1. bare zinc-blende ZnS(110), recoil ejection of S from the surface, outward normal impulse on the sulfur atom, bound to the surface via 3 zinc neighbors and recessed 0.01 Å from the highest atom, recoil energy 7.819 eV, one trajectory in a 1.22 nm² cell at 0 K: r2SCAN molecular dynamics S restoring force (t = 105.14 fs) 0.33 eV/Å